1. fluorine loss from adsorbed SiFN(CH₃)₂ (SiFN(CH₃)₂* → SiN(CH₃)₂* + F*) on the Si/Ti-terminated C54-TiSi₂(131) slab with bulk axes a < b < c: harmonic transition-state theory on optB88-vdW//rev-vdW-DF2 (remark: the same calculation in rev-vdW-DF2 missed its lab check on barriers) log10 of the forward rate constant in s⁻¹ at 200 °C 11.6, log10 of the forward rate constant in s⁻¹ at 300 °C 11.8, log10 of the forward rate constant in s⁻¹ at 400 °C 12.0, log10 of the reverse rate coefficient in s⁻¹ per surface site at 300 °C, for unit coverages of the reacting species 5.7
2. decomposition of surface-bound MoO₂I₂ to surface-bound MoOI₂ and O on Mo(110) already carrying 10.7 O adatoms per nm², surface cell area 1.12 nm²: harmonic transition-state theory on r²SCAN+rVV10//rev-vdW-DF2 (remark: the same calculation in rev-vdW-DF2 missed its lab check on clean surfaces' barriers; the layer rearranges into a higher form than its reference, and a lower one may exist; it may split as it lands; the layer has a lower arrangement that the search missed; the barrier may be far too high, as the path may not begin at the reactant's lowest pose) log10 of the forward rate constant in s⁻¹ at 200 °C 5.2, log10 of the forward rate constant in s⁻¹ at 300 °C 6.5, log10 of the forward rate constant in s⁻¹ at 400 °C 7.4
3. cleavage of CH₂CCHCCH₂* into CH₂CCHCCH* and H* on Al/Cu-terminated η2-CuAl(001) (setting with b shortest and a longest): harmonic transition-state theory on r²SCAN+rVV10//rev-vdW-DF2 (remark: the same calculation in rev-vdW-DF2 missed its lab check on barriers) log10 of the forward rate constant in s⁻¹ at 200 °C -2.2, log10 of the forward rate constant in s⁻¹ at 300 °C 0.6, log10 of the forward rate constant in s⁻¹ at 400 °C 2.5, log10 of the reverse rate coefficient in s⁻¹ per surface site at 300 °C, for unit coverages of the reacting species 5.1
4. reaction chd* → cyclo[CH2CHCHCHCHCH]* + H* on Ru(0001) precovered with 11.8 H per nm², 1.02 nm² cell, chd: 1,3-cyclohexadiene: harmonic transition-state theory on optB88-vdW//rev-vdW-DF2 (remark: the same calculation in rev-vdW-DF2 missed its lab check on clean surfaces' barriers; may be too fast, as any rise to the separated fragments isn't counted) log10 of the forward rate constant in s⁻¹ at 200 °C 10.1, log10 of the forward rate constant in s⁻¹ at 300 °C 10.6, log10 of the forward rate constant in s⁻¹ at 400 °C 11.0
5. reaction Hf(cyclo[CCHCHCHCH])(CH3)2(Cp)* → Hf(CH3)2(Cp)* + cyclo[CCHCHCHCH]* on Si-terminated HfSi(210) (axes b < c < a): harmonic transition-state theory on rev-vdW-DF2 (remark: this method missed its lab check on barriers; an adsorbate's ring lies on the surface, and has nearly left its metal) log10 of the forward rate constant in s⁻¹ at 200 °C 3.2, log10 of the forward rate constant in s⁻¹ at 300 °C 5.0, log10 of the forward rate constant in s⁻¹ at 400 °C 6.3
6. the reaction Mo(C6H6)2* → Mo(C6H6)* + C6H6* on Si-terminated tetragonal MoSi2(112) precovered with 1.2 C6H6 per nm², 1.65 nm² cell: harmonic transition-state theory on optB88-vdW//rev-vdW-DF2 (remark: the same calculation in rev-vdW-DF2 missed its lab check on clean surfaces' barriers; an adsorbed state may be short-lived; the path may rise further; only an estimate, as no saddle converged; may be too fast, as any rise to the separated fragments isn't counted) log10 of the forward rate constant in s⁻¹ at 200 °C 11.4, log10 of the forward rate constant in s⁻¹ at 300 °C 11.5, log10 of the forward rate constant in s⁻¹ at 400 °C 11.6
7. reaction Co(tmeda)Cl2* → Co(CH3N(CH2)CH2CH2N(CH3)CH3)Cl2* + H* on Si-terminated CoSi2(111) precovered with 6.1 I per nm², 1.49 nm² cell, tmeda: tetramethylethylenediamine: harmonic transition-state theory on RPBE//rev-vdW-DF2 (remark: an adsorbed state may be short-lived; the layer rearranges into a higher form than its reference, and a lower one may exist; the search may have missed a lower arrangement of the layer; the barrier may be too low, as DFT didn't follow the whole path; may be too fast, as any rise to the separated fragments isn't counted; the reactant is unbound in this method, so this means little) log10 of the forward rate constant in s⁻¹ at 200 °C -12.4, log10 of the forward rate constant in s⁻¹ at 300 °C -7.9, log10 of the forward rate constant in s⁻¹ at 400 °C -4.8
8. *WCl₆ + *H → *WCl₅ + *HCl on tetragonal WSi₂(112), Si-terminated, with 7.2 H/nm² preadsorbed, surface cell area 1.24 nm²: harmonic transition-state theory on rev-vdW-DF2 (remark: this method missed its lab check on clean surfaces' barriers; the layer rearranges into a higher form than its reference, and a lower one may exist; a ligand has nearly left the adsorbed molecule; may be too fast, as any rise to the separated fragments isn't counted) 200 °C forward rate constant per site at unit coverages, log10(k/s⁻¹) -8.0, 300 °C forward rate constant per site at unit coverages, log10(k/s⁻¹) -4.3, 400 °C forward rate constant per site at unit coverages, log10(k/s⁻¹) -1.6